DFT results

ωB97X-D3(BJ) gives the transition state of the gas-phase oxygen transfer Pt(CH3)2(cod) + N2O → PtO(CH3)2(cod) + N2 (singlet path; cod: 1,5-cyclooctadiene) a magnitude of the imaginary vibrational frequency of 669 cm^-1 and a Hirshfeld fragment charge (first reactant) of 0.21 e. ωB97X-D3(BJ) gives the transition state for gas-phase ligand exchange between MoF₆ and AlH₃ to give MoHF₅ and AlH₂F (singlet path, step 1 of 2) a magnitude of the imaginary vibrational frequency of 178 cm^-1 and a Hirshfeld fragment charge (first reactant) of 0.21 e. ωB97X-D3(BJ) gives the transition state of the gas-phase protolysis NiCp2 + CH3OH → Ni(CH3O)Cp + CpH (triplet path) a magnitude of the imaginary vibrational frequency of 807 cm^-1, a Hirshfeld fragment charge (first reactant) of 0.12 e and a summed atomic spin populations Σρ_spin of the reactant 1 fragment of 1.90. ωB97X-D3(BJ) gives the transition state of the gas-phase protolysis Cu(iPr-amd) + N2H4 → Cu(NH2NH) + HiPr-amd (singlet path; HiPr-amd: N,N'-diisopropylacetamidine, iPr-amd: N,N'-diisopropylacetamidinate) a magnitude of the imaginary vibrational frequency of 1277 cm^-1 and a Hirshfeld fragment charge (first reactant) of 0.14 e. ωB97X-D3(BJ) predicts that the transition state for gas-phase ligand exchange between MoOCl₄ and AlI₃ to give MoOCl₃I and AlClI₂ (singlet path) has a magnitude of the imaginary vibrational frequency of 60 cm^-1 and a Hirshfeld fragment charge (first reactant) of 0.10 e. ωB97X-D3(BJ) gives the transition state for gas-phase ligand exchange between SiH₂Cl₂ and Al(CH₃)₃ to give SiH₂ClCH₃ and Al(CH₃)₂Cl (singlet path) a magnitude of the imaginary vibrational frequency of 158 cm^-1, a length of the extra silicon-aluminum bond connecting the two reaction partners of 2.82 angstrom, a Si–Al Mayer BO (additional inter-reactant bond) of 0.15 and a Hirshfeld fragment charge (first reactant) of -0.10 e. ωB97X-D3(BJ) gives TS(Ni(CH₂CHCH₂)₂ + SiH₄ → Ni(CH₂CHCH₂)(SiH₃) + CH₃CHCH₂, gas-phase silylation) (singlet path) a magnitude of the imaginary vibrational frequency of 712 cm^-1, a length of the extra nickel-hydrogen bond connecting the two reaction partners of 1.48 angstrom, a Ni–H Mayer BO (additional inter-reactant bond) of 0.56, a length of the extra carbon-silicon bond connecting the two reaction partners of 2.55 angstrom, a C–Si Mayer BO (additional inter-reactant bond) of 0.33 and a Hirshfeld fragment charge (first reactant) of 0.10 e. ωB97X-D3(BJ) gives the transition state of the gas-phase ligand exchange Cu(iPr-amd) + BH3 → CuH + BH2N(C(CH3)(NCH(CH3)2))(CH(CH3)2) (singlet path, step 2 of 2; iPr-amd: N,N'-diisopropylacetamidinate) a magnitude of the imaginary vibrational frequency of 360 cm^-1, a length of the extra copper-boron bond connecting the two reaction partners of 2.15 angstrom, a Cu–B Mayer BO (additional inter-reactant bond) of 0.46 and a Hirshfeld fragment charge (first reactant) of 0.35 e. ωB97X-D3(BJ) predicts that the gas-phase insertion TS for SiCl₄ + SiCl₂ → Si₂Cl₆ (singlet path) has a magnitude of the imaginary vibrational frequency of 173 cm^-1 and a Hirshfeld fragment charge (first reactant) of -0.04 e. ωB97X-D3(BJ) predicts that the transition state for gas-phase ligand exchange between Co(CH₂CHCH₂)(CO)₃ and Si₂H₆ to give CoH(CO)₃ and CH₂CHCH₂SiH₂SiH₃ (singlet path) (remark: a structure keeps a stray imaginary mode) has a magnitude of the imaginary vibrational frequency of 726 cm^-1, a length of the extra cobalt-silicon bond connecting the two reaction partners of 2.47 angstrom, a Co–Si Mayer BO (additional inter-reactant bond) of 0.41 and a Hirshfeld fragment charge (first reactant) of 0.07 e. ωB97X-D3(BJ) predicts that the TS of the oxidative addition RhCl(PF₃)₂(g) + Si₂H₆(g) → Rh(SiH₃)₂Cl(PF₃)₂(g) (singlet path) has a magnitude of the imaginary vibrational frequency of 160 cm^-1, a length of the extra rhodium-hydrogen bond connecting the two reaction partners of 1.93 angstrom, a Rh–H Mayer BO (additional inter-reactant bond) of 0.25 and a Hirshfeld fragment charge (first reactant) of -0.01 e. ωB97X-D3(BJ) predicts that the transition state for gas-phase ligand exchange between WF₆ and SiH(CH₃)₃ to give WHF₅ and SiF(CH₃)₃ (singlet path) has a magnitude of the imaginary vibrational frequency of 168 cm^-1, a length of the extra tungsten-silicon bond connecting the two reaction partners of 3.10 angstrom, a W–Si Mayer BO (additional inter-reactant bond) of 0.15 and a Hirshfeld fragment charge (first reactant) of -0.18 e. ωB97X-D3(BJ) gives the TS of the oxidative addition RuCl₂(CO)₂(g) + HCl(g) → RuHCl₃(CO)₂(g) (singlet path) a magnitude of the imaginary vibrational frequency of 393 cm^-1 and a Hirshfeld fragment charge (first reactant) of 0.13 e. ωB97X-D3(BJ) predicts that the gas-phase TS for protolytic formation of SiCl₃NHNH₂ from SiHCl₃ and N₂H₄ with release of H₂ (singlet path) has a magnitude of the imaginary vibrational frequency of 1493 cm^-1, a length of the extra silicon-hydrogen bond connecting the two reaction partners of 1.87 angstrom, a Si–H Mayer BO (additional inter-reactant bond) of 0.18 and a Hirshfeld fragment charge (first reactant) of -0.17 e. ωB97X-D3(BJ) predicts that the first-order saddle point for formation of Ir(CO)₄ and H₂ from IrH(CO)₄ and atomic H via gas-phase abstraction (doublet path) has a magnitude of the imaginary vibrational frequency of 517 cm^-1, a Hirshfeld fragment charge (first reactant) of -0.01 e and a summed atomic spin populations Σρ_spin of the reactant 1 fragment of 0.17. ωB97X-D3(BJ) predicts that the transition state of the gas-phase protolysis Ru(EtCp)(dmpd) + HI → Ru(EtCp)I + Hdmpd (singlet path, step 1 of 2; Hdmpd: 2,4-dimethyl-1,3-pentadiene, dmpd: 2,4-dimethylpentadienyl) has a magnitude of the imaginary vibrational frequency of 835 cm^-1, a length of the extra ruthenium-hydrogen bond connecting the two reaction partners of 1.83 angstrom, a Ru–H Mayer BO (additional inter-reactant bond) of 0.29 and a Hirshfeld fragment charge (first reactant) of 0.45 e.